Calculated properties

ωB97X-D3(BJ) gives gaseous Ni(NH2)2⁻ (doublet, anion of: diamidonickel) (remark: a structure keeps a stray imaginary mode) a Hirshfeld charge on Ni of -0.17 e, a stockholder (Hirshfeld) charge on each amido group of -0.41 e, a Hirshfeld spin population on the Ni atom of 0.89 and a Hirshfeld spin population of each amido (NH₂) group of 0.05.
ωB97X-D3(BJ) gives gaseous NiS⁺ (quartet, cation of: nickel monosulfide) a Hirshfeld charge on Ni of 0.67 e, a Hirshfeld charge on S of 0.33 e, a Hirshfeld spin population on the Ni atom of 1.31 and a Hirshfeld spin population on the S atom of 1.69.
ωB97X-D3(BJ) gives gaseous NiF2⁺ (quartet, cation of: nickel difluoride) a Hirshfeld charge on Ni of 1.08 e, a q_Hirshfeld per F atom of -0.04 e, a Hirshfeld spin population on the Ni atom of 2.10 and a spin population (Hirshfeld) of each fluorine atom of 0.45.
ωB97X-D3(BJ) predicts that gaseous Ni(CO)3(PF3) (name: tricarbonyl(trifluorophosphine)nickel) has a Hirshfeld charge on Ni of -0.11 e, a Hirshfeld charge on each CO ligand of 0.02 e and a Hirshfeld charge q(PF₃) of 0.06 e.
ωB97X-D3(BJ) predicts that gaseous NiHCl⁺ (doublet, rearranged, cation of: chlorohydridonickel) has a Hirshfeld charge on Ni of 0.64 e, a Hirshfeld charge on H of 0.20 e, a Hirshfeld charge on Cl of 0.16 e, a Hirshfeld spin population on the Ni atom of 0.98, a Hirshfeld spin population on the H atom of 0.00 and a Hirshfeld spin population on the Cl atom of 0.01.
ωB97X-D3(BJ) predicts that gaseous NiCp(OH)⁻ (doublet, anion of: (cyclopentadienyl)(hydroxo)nickel) has a Hirshfeld charge on Ni of 0.02 e, a cyclopentadienyl Hirshfeld charge q(Cp) of -0.60 e, a Hirshfeld charge on the OH ligand of -0.42 e, a Hirshfeld spin population on the Ni atom of 0.91, a Hirshfeld spin density on the cyclopentadienyl ligand of 0.04 and a spin population (Hirshfeld) of the hydroxido ligand of 0.05.
ωB97X-D3(BJ) gives gaseous NiF3 (name: nickel trifluoride) a Hirshfeld charge on Ni of 0.72 e, a least positive Hirshfeld charge at a single F center of -0.25 e, a maximum Hirshfeld atomic charge q_max(F) of -0.23 e, a Hirshfeld spin population on the Ni atom of 2.15, a lowest integrated spin density on a single F atom (Hirshfeld partitioning) of 0.28 and a highest Hirshfeld spin population among the fluorine atoms of 0.29.
ωB97X-D3(BJ) predicts that gaseous Ni(EtCp)(OH)⁻ (doublet, anion of: (ethylcyclopentadienyl)(hydroxo)nickel) has a Hirshfeld charge on Ni of 0.03 e, a net charge on the EtCp moiety from Hirshfeld population analysis of -0.61 e, a Hirshfeld charge on the OH ligand of -0.42 e, a Hirshfeld spin population on the Ni atom of 0.91, a Hirshfeld spin population on the ethylcyclopentadienyl ligand of 0.04 and a spin population (Hirshfeld) of the hydroxido ligand of 0.05.
ωB97X-D3(BJ) predicts that gaseous Ni(OMe)⁺ (triplet, cation of: methoxonickel) has a Hirshfeld charge on Ni of 0.86 e, a Hirshfeld fragment charge of CH3O of 0.14 e, a Hirshfeld spin population on the Ni atom of 1.38 and a Hirshfeld spin population on the methoxo ligand of 0.62.
ωB97X-D3(BJ) predicts that gaseous Ni(PMe3)⁻ (doublet, in loosely held pieces, anion of: (trimethylphosphine)nickel) has a Hirshfeld charge on Ni of -0.81 e and a Hirshfeld spin population on the Ni atom of 1.01.
ωB97X-D3(BJ) gives gaseous Ni(NMe2)⁻ (triplet, anion of: (dimethylamido)nickel) (remark: a ground state's spin is unsure) a Hirshfeld charge on Ni of -0.50 e, a Hirshfeld (stockholder) charge on the dimethylamido moiety of -0.51 e, a Hirshfeld spin population on the Ni atom of 1.86 and a Hirshfeld ρ_spin(NMe₂) of 0.14.
ωB97X-D3(BJ) predicts that gaseous Ni(CO)2(thf)⁺ (doublet, cation of: dicarbonyl(tetrahydrofuran)nickel) has a Hirshfeld charge on Ni of 0.23 e, a Hirshfeld charge on each CO ligand of 0.20 e, a Hirshfeld charge on the tetrahydrofuran ligand of 0.38 e, a Hirshfeld spin population on the Ni atom of 0.91, a Hirshfeld spin population on each CO ligand of 0.02 and a Hirshfeld spin population on the tetrahydrofuran ligand of 0.05.
ωB97X-D3(BJ) gives gaseous NiF⁻ (triplet, anion of: nickel monofluoride) (remark: a ground state's spin is unsure) a Hirshfeld charge on Ni of -0.53 e, a Hirshfeld charge on F of -0.47 e, a Hirshfeld spin population on the Ni atom of 1.92 and a Hirshfeld spin population on the F atom of 0.08.
ωB97X-D3(BJ) predicts that gaseous Ni(CO)(PF3)⁺ (doublet, cation of: carbonyl(trifluorophosphine)nickel) has a Hirshfeld charge on Ni of 0.35 e, a charge on the carbonyl ligand from Hirshfeld population analysis of 0.27 e, a Hirshfeld charge q(PF₃) of 0.38 e, a Hirshfeld spin population on the Ni atom of 0.98, an unpaired spin population on the carbon monoxide ligand from Hirshfeld analysis of 0.01 and a Hirshfeld spin population on the trifluorophosphine ligand of 0.01.
ωB97X-D3(BJ) predicts that gaseous Ni(MeCp)H⁻ (doublet, anion of: hydrido(methylcyclopentadienyl)nickel) has a Hirshfeld charge on Ni of -0.16 e, a Hirshfeld (stockholder) charge of the MeCp moiety of -0.59 e, a Hirshfeld charge of the lone H atom attached to the central Ni atom of -0.25 e, a Hirshfeld spin population on the Ni atom of 0.96, a spin population on the MeCp fragment from Hirshfeld analysis of 0.04 and a Hirshfeld spin population ρ_spin of the single-atom H substituent on the central Ni of 0.00.
ωB97X-D3(BJ) predicts that gaseous Ni(OAc)2 (name: bis(acetato)nickel) (remark: a ground state's spin is unsure) has a Hirshfeld charge on Ni of 0.50 e, a Hirshfeld charge on each acetato ligand of -0.25 e, a Hirshfeld spin population on the Ni atom of 1.72 and a Hirshfeld spin population on each acetato ligand of 0.14.
ωB97X-D3(BJ) gives gaseous NiO2⁺ (doublet, cation of: nickel dioxide) a Hirshfeld charge on Ni of 0.71 e, a least positive Hirshfeld charge at a single O center of 0.08 e, a maximum Hirshfeld atomic charge q_max(O) of 0.21 e, a Hirshfeld spin population on the Ni atom of 1.20, a lowest integrated spin density on a single O atom (Hirshfeld partitioning) of -1.7 and a highest Hirshfeld spin population among the oxygen atoms of 1.5.
ωB97X-D3(BJ) gives gaseous Ni(CO)3⁺ (doublet, cation of: tricarbonylnickel) a Hirshfeld charge on Ni of 0.28 e, a lowest Hirshfeld charge on any carbonyl ligand of 0.22 e, a max. signed Hirshfeld charge on one CO ligand of 0.25 e, a Hirshfeld spin population on the Ni atom of 0.91 and a Hirshfeld spin population on each CO ligand of 0.03.
ωB97X-D3(BJ) gives gaseous Ni(EtCp)⁻ (triplet, anion of: (ethylcyclopentadienyl)nickel) (remark: a ground state's spin is unsure) a Hirshfeld charge on Ni of -0.35 e, a net charge on the EtCp moiety from Hirshfeld population analysis of -0.65 e, a Hirshfeld spin population on the Ni atom of 1.81 and a Hirshfeld spin population on the ethylcyclopentadienyl ligand of 0.19.
ωB97X-D3(BJ) predicts that gaseous Ni(CO)3(NMe3) (name: tricarbonyl(trimethylamine)nickel) has a Hirshfeld charge on Ni of -0.07 e, a Hirshfeld charge on each CO ligand of -0.05 e and a Hirshfeld charge on the trimethylamine ligand of 0.21 e.
ωB97X-D3(BJ) gives gaseous NiCl2(OH2)⁺ (doublet, cation of: aquadichloronickel) a Hirshfeld charge on Ni of 0.55 e, a least positive Hirshfeld charge at a single Cl center of 0.05 e, a maximum Hirshfeld atomic charge q_max(Cl) of 0.06 e, a Hirshfeld charge on the aqua ligand of 0.35 e, a Hirshfeld spin population on the Ni atom of 1.62 and a lowest integrated spin density on a single Cl atom (Hirshfeld partitioning) of -0.37.
ωB97X-D3(BJ) gives gaseous NiCl2(AsH3)⁻ (doublet, anion of: (arsine)dichloronickel) a Hirshfeld charge on Ni of -0.09 e, a least positive Hirshfeld charge at a single Cl center of -0.49 e, a maximum Hirshfeld atomic charge q_max(Cl) of -0.48 e, a Hirshfeld charge on the arsine ligand of 0.06 e, a Hirshfeld spin population on the Ni atom of 0.91 and a spin population (Hirshfeld) of each chlorine atom of 0.03.
ωB97X-D3(BJ) gives gaseous Ni(CO)(PMe3)⁺ (doublet, cation of: carbonyl(trimethylphosphine)nickel) a Hirshfeld charge on Ni of 0.26 e, a charge on the carbonyl ligand from Hirshfeld population analysis of 0.23 e, a Hirshfeld charge on the trimethylphosphine ligand of 0.52 e, a Hirshfeld spin population on the Ni atom of 0.98, an unpaired spin population on the carbon monoxide ligand from Hirshfeld analysis of 0.00 and a Hirshfeld spin density on the trimethylphosphine ligand of 0.01.
ωB97X-D3(BJ) predicts that gaseous Ni(OH)(Me-amd)⁺ (quartet, cation of: (N,N'-dimethylacetamidinato)(hydroxo)nickel) (remark: a ground state's spin is unsure) has a Hirshfeld charge on Ni of 0.47 e, a Hirshfeld charge on the OH ligand of -0.14 e, a Hirshfeld charge on the N,N'-dimethylacetamidinato ligand of 0.67 e, a Hirshfeld spin population on the Ni atom of 1.61, a spin population (Hirshfeld) of the hydroxido ligand of 0.31 and a Hirshfeld spin population on the N,N'-dimethylacetamidinato ligand of 1.07.
ωB97X-D3(BJ) predicts that gaseous NiHF (name: fluorohydridonickel) has a Hirshfeld charge on Ni of 0.48 e, a Hirshfeld charge on H of -0.13 e, a Hirshfeld charge on F of -0.35 e, a Hirshfeld spin population on the Ni atom of 1.85, a Hirshfeld spin population on the H atom of 0.04 and a Hirshfeld spin population on the F atom of 0.10.
ωB97X-D3(BJ) gives gaseous NiO2⁻ (quartet, anion of: nickel dioxide) (remark: a ground state's spin is unsure) a Hirshfeld charge on Ni of 0.18 e, a q_Hirshfeld per O atom of -0.59 e, a Hirshfeld spin population on the Ni atom of 1.77 and a spin population (Hirshfeld) of each oxygen atom of 0.61.
ωB97X-D3(BJ) predicts that gaseous Ni(CO)2(thf) (name: dicarbonyl(tetrahydrofuran)nickel) has a Hirshfeld charge on Ni of -0.05 e, a Hirshfeld charge on each CO ligand of -0.09 e and a Hirshfeld charge on the tetrahydrofuran ligand of 0.23 e.
ωB97X-D3(BJ) predicts that gaseous Ni(CO)2(N2)⁺ (doublet, cation of: dicarbonyl(dinitrogen)nickel) has a Hirshfeld charge on Ni of 0.31 e, a Hirshfeld charge on each CO ligand of 0.25 e, a Hirshfeld charge on the dinitrogen ligand of 0.20 e, a Hirshfeld spin population on the Ni atom of 0.94, a Hirshfeld spin population on each CO ligand of 0.02 and a Hirshfeld spin population on the dinitrogen ligand of 0.02.
ωB97X-D3(BJ) gives gaseous Ni(PF3)⁻ (doublet, anion of: (trifluorophosphine)nickel) a Hirshfeld charge on Ni of -0.64 e, a Hirshfeld charge q(PF₃) of -0.36 e, a Hirshfeld spin population on the Ni atom of 0.96 and a Hirshfeld spin population on the trifluorophosphine ligand of 0.04.
ωB97X-D3(BJ) predicts that gaseous Ni(CO)2(PH3) (name: dicarbonyl(phosphine)nickel) has a Hirshfeld charge on Ni of -0.09 e, a Hirshfeld charge on each CO ligand of -0.04 e and a q_Hirshfeld(PH3) of 0.18 e.
ωB97X-D3(BJ) predicts that gaseous Ni(O2CH)⁻ (triplet, anion of: (formato)nickel) (remark: a ground state's spin is unsure) has a Hirshfeld charge on Ni of -0.40 e, a Hirshfeld charge on the formato ligand of -0.60 e, a Hirshfeld spin population on the Ni atom of 1.91 and a Hirshfeld spin population on the formato ligand of 0.09.
ωB97X-D3(BJ) predicts that gaseous Ni(OMe)2⁻ (doublet, anion of: dimethoxonickel) has a Hirshfeld charge on Ni of -0.01 e, a Hirshfeld q(OMe) per ligand of -0.49 e, a Hirshfeld spin population on the Ni atom of 0.92 and a spin population on each methoxido ligand from Hirshfeld analysis of 0.04.